First-principles data

| compound | system | functional | remark | result |
|---|---|---|---|---|
| amorphous silicon oxycarbide with 9% C and no H (modelled as Si42C10O64) | one H2 molecule, at one cell's bottleneck, in a ring of 6 Si, 1 C and 5 O atoms, centred 1.72 Å from the nearest atom of the undisturbed glass, closest contact H to O 2.18 Å | r²SCAN+rVV10 | the glass is a bond-switching model | length of the hop over the barrier 7.5 Å; largest net move of an atom of the glass in the hop over the barrier 0.0 Å; barrier of that single hop from its shallower side (at coarser settings) 1.12 eV; barrier of that single hop from its deeper side (at coarser settings) 1.13 eV |
| SiO₂ (amorphous) | one HCl molecule, passing through a ring of 8 Si and 8 O at one periodic cell's bottleneck, centred 2.03 Å from the nearest atom of the undisturbed structure, closest contact 1.91 Å between H of the gas and O of the glass | r²SCAN+rVV10 | a learned potential made the glass | length of the hop over the barrier 5.3 Å; largest net move of an atom of the glass in the hop over the barrier 0.5 Å; barrier of that single hop from its shallower side (at coarser settings) 1.07 eV; barrier of that single hop from its deeper side (at coarser settings) 1.62 eV |
| ZrO₂ (amorphous) | one Ne atom, passing through a ring of 4 Zr and 4 O at one periodic cell's bottleneck, centred 0.75 Å from the nearest atom of the undisturbed structure, closest contact 2.28 Å between Ne of the gas and O of the glass | r²SCAN+rVV10 | a learned potential made the glass; bonds of the glass change | length of the hop over the barrier 5.0 Å; largest net move of an atom of the glass in the hop over the barrier 3.1 Å; barrier of that single hop from its shallower side (at coarser settings) 1.33 eV; barrier of that single hop from its deeper side (at coarser settings) 2.50 eV |
| hydrogenated amorphous silicon carbide (SiC:H) with 42% H (modelled as Si40C44H60) | one CO2 molecule, at one cell's bottleneck, centred 1.55 Å from the nearest atom of the undisturbed glass, closest contact O to H 1.92 Å | r²SCAN+rVV10 | the glass is a bond-switching model; for the intact gas, which may also react with the glass | length of the hop over the barrier 2.5 Å; largest net move of an atom of the glass in the hop over the barrier 0.6 Å; barrier of that single hop from its shallower side (at coarser settings) 0.29 eV; barrier of that single hop from its deeper side (at coarser settings) 1.69 eV |
| amorphous sp²-bonded BN | one H2 molecule, at one cell's bottleneck, in a ring of 8 B and 8 N atoms, centred 2.03 Å from the nearest atom of the undisturbed glass, closest contact H to B 2.16 Å | r²SCAN+rVV10 | the glass is a bond-switching model; for the intact gas, which may also react with the glass | length of the hop over the barrier 5.7 Å; largest net move of an atom of the glass in the hop over the barrier 0.1 Å; barrier of that single hop from its shallower side (at coarser settings) 0.34 eV; barrier of that single hop from its deeper side (at coarser settings) 0.64 eV |
| amorphous Si₃₆O₇₅H₆ cell representing SiO₂ with one OH per six silicon atoms | one HCl molecule, passing through a ring of 7 Si and 7 O at one periodic cell's bottleneck, centred 2 Å from the nearest atom of the undisturbed structure, closest contact 1.82 Å between H of the gas and O of the glass | r²SCAN+rVV10 | the glass is a bond-switching model; a lower path may be missing | length of the hop over the barrier 4.6 Å; largest net move of an atom of the glass in the hop over the barrier 1.5 Å; barrier of that single hop from its shallower side (at coarser settings) 0.58 eV; barrier of that single hop from its deeper side (at coarser settings) 1.53 eV |
| a-C:H with 36 at.% H (modeled as C₉₆H₅₄) | one Xe atom, bottleneck geometry for a single cell: centre to nearest atom of the empty glass 1.63 Å, shortest guest–glass separation Xe···H 2.22 Å | r²SCAN+rVV10 | the glass is a bond-switching model | length of the hop over the barrier 5.6 Å; largest net move of an atom of the glass in the hop over the barrier 0.7 Å; barrier of that single hop from its shallower side (at coarser settings) 2.48 eV; barrier of that single hop from its deeper side (at coarser settings) 4.16 eV |
| carbon-doped oxide (SiCOH) with one CH3 per Si (amorphous Si₂₂C₂₂O₃₃H₆₆ model) | one Ar atom, bottleneck geometry for a single cell: centre to nearest atom of the empty glass 1.87 Å, shortest guest–glass separation Ar···H 2.63 Å | r²SCAN+rVV10 | the glass is a bond-switching model | length of the hop over the barrier 4.8 Å; largest net move of an atom of the glass in the hop over the barrier 0.5 Å; barrier of that single hop from its shallower side (at coarser settings) 0.20 eV; barrier of that single hop from its deeper side (at coarser settings) 0.31 eV |
| Si₄O₅N₂ (amorphous) | one Kr atom, diffusion bottleneck of a single cell, in an Si6N3O3 ring, centered 1.98 Å from the closest atom of the guest-free glass, closest contact d(Kr–O) = 2.69 Å | r²SCAN+rVV10 | a learned potential made the glass | length of the hop over the barrier 6.0 Å; largest net move of an atom of the glass in the hop over the barrier 0.6 Å; barrier of that single hop from its shallower side (at coarser settings) 1.20 eV; barrier of that single hop from its deeper side (at coarser settings) 1.99 eV |
| organosilicate glass (SiCOH) with CH2 as a quarter of its bridges (modelled as Si32C16O48H32) | one NO molecule, at one cell's bottleneck, in a ring of 7 Si, 1 C and 6 O atoms, centred 2.06 Å from the nearest atom of the undisturbed glass, closest contact O to H 2.13 Å | r²SCAN+rVV10 | the glass is a bond-switching model; the search can miss sites where the gas takes an electron or reacts | length of the hop over the barrier 5.3 Å; largest net move of an atom of the glass in the hop over the barrier 1.6 Å |
| organosilicate glass (SiCOH) with one methyl group to three Si (modelled as Si30C10O55H30) | one NH3 molecule, at one cell's bottleneck, in a ring of 13 Si and 13 O atoms, centred 1.11 Å from the nearest atom of the undisturbed glass, closest contact H to H 2.08 Å | r²SCAN+rVV10 | the glass is a bond-switching model; a lower path may be missing; the top is approximate, as no saddle converged | length of the hop over the barrier 2.5 Å; largest net move of an atom of the glass in the hop over the barrier 1.9 Å; barrier of that single hop from its shallower side (at coarser settings) 0.01 eV; barrier of that single hop from its deeper side (at coarser settings) 0.55 eV |
| phosphosilicate glass with one P to eight Si (modelled as Si32P4O74) | one Cl2 molecule, at one cell's bottleneck, in a ring of 9 Si, 1 P and 10 O atoms, centred 1.9 Å from the nearest atom of the undisturbed glass, closest contact Cl to O 2.76 Å | r²SCAN+rVV10 | the glass is a bond-switching model | length of the hop over the barrier 3.8 Å; largest net move of an atom of the glass in the hop over the barrier 0.7 Å; barrier of that single hop from its shallower side (at coarser settings) 0.25 eV; barrier of that single hop from its deeper side (at coarser settings) 1.56 eV |
| amorphous HfO2 | one N2 molecule, at one cell's bottleneck, in a ring of 4 Hf and 4 O atoms, centred 1.88 Å from the nearest atom of the undisturbed glass, closest contact N to O 2.24 Å | r²SCAN+rVV10 | a learned potential made the glass; bonds of the glass change; for the intact gas, which may also react with the glass; a lower path may be missing | length of the hop over the barrier 3.2 Å; largest net move of an atom of the glass in the hop over the barrier 1.2 Å; barrier of that single hop from its shallower side (at coarser settings) 1.03 eV; barrier of that single hop from its deeper side (at coarser settings) 1.09 eV |
| fluorosilicate glass (SiOF) with 7 atomic percent fluorine (model composition Si₃₆F₈O₆₈) | one He atom, passing through a ring of 8 Si and 8 O at one periodic cell's bottleneck, centred 2.41 Å from the nearest atom of the undisturbed structure, closest contact 2.52 Å between He of the gas and O of the glass | r²SCAN+rVV10 | the glass is a bond-switching model | length of the hop over the barrier 3.6 Å; largest net move of an atom of the glass in the hop over the barrier 0.0 Å; barrier of that single hop from its shallower side (at coarser settings) 0.07 eV; barrier of that single hop from its deeper side (at coarser settings) 0.10 eV |
| amorphous SiO_x network with stoichiometry x = 1.75 (represented by Si₄₀O₇₀) | one H2 molecule, passing through a ring of 10 Si and 9 O at one periodic cell's bottleneck, centred 2.15 Å from the nearest atom of the undisturbed structure, closest contact 2.30 Å between H of the gas and O of the glass | r²SCAN+rVV10 | the glass is a bond-switching model | length of the hop over the barrier 6.1 Å; largest net move of an atom of the glass in the hop over the barrier 0.0 Å; barrier of that single hop from its shallower side (at coarser settings) 0.47 eV; barrier of that single hop from its deeper side (at coarser settings) 0.52 eV |
| Ga₂O₃ (amorphous) | one H2 molecule, passing through a ring of 5 Ga and 5 O at one periodic cell's bottleneck, centred 1.58 Å from the nearest atom of the undisturbed structure, closest contact 1.95 Å between H of the gas and O of the glass | r²SCAN+rVV10 | a learned potential made the glass; bonds of the glass change; for the intact gas, which may also react with the glass | length of the hop over the barrier 3.3 Å; largest net move of an atom of the glass in the hop over the barrier 0.3 Å; barrier of that single hop from its shallower side (at coarser settings) 0.44 eV; barrier of that single hop from its deeper side (at coarser settings) 1.34 eV |